DFT results

## Ag1 Au1 K2 Te2 in C2/m, #12
r2SCAN meta-GGA results
density: 5.063 g/cc
nearest-neighbor distance averaged over all atoms: 2.906 angstrom
a-axis lattice constant: 8.580 angstrom
lattice constant b: 6.932 angstrom
c lattice constant: 7.042 angstrom
β (conventional cell): 91.80 °

## PN9 in R-3
HSE06+D3 results
density: 1.623 g/cc
nearest-neighbor distance averaged over all atoms: 1.218 angstrom
a-axis lattice constant: 7.582 angstrom
c lattice constant: 19.36 angstrom
average P-site bond length (3 nearest neighbors): 1.735 angstrom

## Mg1 O3 Sn1 in R32, #155
GGA-PBEsol results
density: 5.607 g/cc
nearest-neighbor distance averaged over all atoms: 2.046 angstrom
a-axis lattice constant: 5.256 angstrom
c lattice constant: 14.19 angstrom
average Mg-site bond length (6 nearest neighbors): 2.119 angstrom

## K2 S1 Se3 Sr1 Zn2 in P-1, #2
HSE06 hybrid DFT results
density: 3.720 g/cc
nearest-neighbor distance averaged over all atoms: 2.675 angstrom
a-axis lattice constant: 8.037 angstrom
lattice constant b: 8.323 angstrom
c lattice constant: 8.381 angstrom

## Cr1 Cu2 Se4 in Ama2, #40
rev-vdW-DF2 results
density: 5.507 g/cc
nearest-neighbor distance averaged over all atoms: 2.322 angstrom
a-axis lattice constant: 7.405 angstrom
lattice constant b: 7.588 angstrom
c lattice constant: 10.62 angstrom

## As1 Cu1 Sn1 in R-3m, #166
r2SCAN+rVV10 results
density: 6.959 g/cc
nearest-neighbor distance averaged over all atoms: 2.512 angstrom
a-axis lattice constant: 4.015 angstrom
c lattice constant: 26.37 angstrom
average Cu-site bond length (7 nearest neighbors): 2.574 angstrom

## Ba2UAg2S5 in C2/m
GGA-PBEsol results
density: 6.085 g/cc
nearest-neighbor distance averaged over all atoms: 2.634 angstrom
a-axis lattice constant: 13.70 angstrom
lattice constant b: 4.116 angstrom
c lattice constant: 9.769 angstrom
β (conventional cell): 118.2 °

## Cu1 Mg1 Zr1 in P4/nmm, #129
r2SCAN meta-GGA results
density: 5.320 g/cc
nearest-neighbor distance averaged over all atoms: 2.770 angstrom
a-axis lattice constant: 3.204 angstrom
c lattice constant: 10.89 angstrom
average Cu-site bond length (12 nearest neighbors): 2.925 angstrom

## Au2 Pt7 in P-31m, #162
r2SCAN meta-GGA results
density: 20.63 g/cc
nearest-neighbor distance averaged over all atoms: 2.786 angstrom
a-axis lattice constant: 4.851 angstrom
c lattice constant: 6.949 angstrom
average Au-site bond length (12 nearest neighbors): 2.821 angstrom

## B1 ZrC
GGA-PBEsol results
density: 6.740 g/cc
nearest-neighbor distance averaged over all atoms: 2.334 angstrom
a-axis lattice constant: 4.668 angstrom
average Zr-site bond length (6 nearest neighbors): 2.334 angstrom
experiment: density 6.7 g/cm³ (ceramic, bulk density), a = 4.692 Å (fcc)

## Cd2 Cu1 Sc1 Te4 in I-42m, #121
HSE06 hybrid DFT results
density: 5.313 g/cc
nearest-neighbor distance averaged over all atoms: 2.706 angstrom
a-axis lattice constant: 6.426 angstrom
c lattice constant: 12.77 angstrom
average Sc-site bond length (4 nearest neighbors): 2.805 angstrom

## Ti in Pm-3n
GGA-PBEsol results
density: 4.753 g/cc
nearest-neighbor distance averaged over all atoms: 2.633 angstrom
a-axis lattice constant: 5.115 angstrom
mean distance between the Ti site and its first-shell neighbors: 2.947 angstrom
experiment: Ti (α, hexagonal, P63/mmc): density 4.5 g/cm³

## Al5 Ni1 Rh1 Ru3 in P4mm, #99
r2SCAN meta-GGA results
density: 7.674 g/cc
nearest-neighbor distance averaged over all atoms: 2.553 angstrom
a-axis lattice constant: 2.978 angstrom
c lattice constant: 14.63 angstrom
average Rh-site bond length (8 nearest neighbors): 2.600 angstrom

## Bi2 Li1 Na1 Se4 in P2/m, #10
r2SCAN meta-GGA results
density: 6.188 g/cc
nearest-neighbor distance averaged over all atoms: 2.935 angstrom
a-axis lattice constant: 7.213 angstrom
lattice constant b: 4.163 angstrom
c lattice constant: 7.235 angstrom
β (conventional cell): 109.4 °

## Al1 As4 Ga2 In1 in P-42m, #111
HSE06 hybrid DFT results
density: 5.005 g/cc
nearest-neighbor distance averaged over all atoms: 2.485 angstrom
a-axis lattice constant: 5.772 angstrom
c lattice constant: 5.785 angstrom
average As-site bond length (4 nearest neighbors): 2.503 angstrom

## Au2 Bi1 Sn1 in P-3m1, #164
r2SCAN meta-GGA results
density: 12.23 g/cc
nearest-neighbor distance averaged over all atoms: 2.857 angstrom

## Cs1 Er1 Te2 in R-3m, #166
GGA-PBEsol results
density: 6.073 g/cc
nearest-neighbor distance averaged over all atoms: 3.241 angstrom
a-axis lattice constant: 4.472 angstrom
c lattice constant: 26.30 angstrom
average Te-site bond length (3 nearest neighbors): 3.071 angstrom

## MgScAlTe4 in I-4
r2SCAN meta-GGA results
density: 4.128 g/cc
nearest-neighbor distance averaged over all atoms: 2.685 angstrom
a-axis lattice constant: 6.214 angstrom
c lattice constant: 12.64 angstrom
average Sc-site bond length (4 nearest neighbors): 2.803 angstrom

## Ni3 Rh5 in P4/mmm, #123
GGA-PBEsol results
density: 11.56 g/cc
nearest-neighbor distance averaged over all atoms: 2.554 angstrom
a-axis lattice constant: 2.641 angstrom
c lattice constant: 14.22 angstrom
average Ni-site bond length (12 nearest neighbors): 2.583 angstrom

## O4 Sb1 Ta1 in Cmc21, #36
r2SCAN meta-GGA results
density: 7.368 g/cc
nearest-neighbor distance averaged over all atoms: 1.991 angstrom
a-axis lattice constant: 3.897 angstrom
lattice constant b: 15.26 angstrom
c lattice constant: 5.559 angstrom
average Sb-site bond length (6 nearest neighbors): 2.333 angstrom
experiment: O4 Sb1 Ta1 (stibiotantalite, Pna21): density 7.53 g/cm³ (calculated from X-ray cell)

## Ag1 Be1 Na1 Se4 Si1 in C2, #5
HSE06 hybrid DFT results
density: 4.357 g/cc
nearest-neighbor distance averaged over all atoms: 2.355 angstrom
a-axis lattice constant: 8.668 angstrom
lattice constant b: 28.74 angstrom
c lattice constant: 6.185 angstrom
β (conventional cell): 134.1 °

## Sn3 Te10 V2 in C2/m, #12
r2SCAN+D3(BJ) results
density: 6.519 g/cc
nearest-neighbor distance averaged over all atoms: 2.804 angstrom
a-axis lattice constant: 14.84 angstrom
lattice constant b: 3.889 angstrom
c lattice constant: 15.52 angstrom
β (conventional cell): 99.60 °

## Cd2 Ga1 Li1 S1 Se3 in Cc, #9
HSE06 hybrid DFT results
density: 4.682 g/cc
nearest-neighbor distance averaged over all atoms: 2.436 angstrom
a-axis lattice constant: 12.04 angstrom
lattice constant b: 8.199 angstrom
c lattice constant: 8.199 angstrom
β (conventional cell): 90.16 °

## Ba1 Co3 O6 Sr2 in C2, #5
HSE06 hybrid DFT results
density: 5.127 g/cc
nearest-neighbor distance averaged over all atoms: 2.083 angstrom
a-axis lattice constant: 10.01 angstrom
lattice constant b: 5.715 angstrom
c lattice constant: 6.632 angstrom
β (conventional cell): 90.92 °